AlYO3 (No. 156), external pressure of 2 GPa by PET-OMAD-S+D3(BJ) (machine-learned potential) (remark: without LO-TO splitting) => highest phonon wavenumber at q = 0 (without LO–TO splitting) 717 cm^-1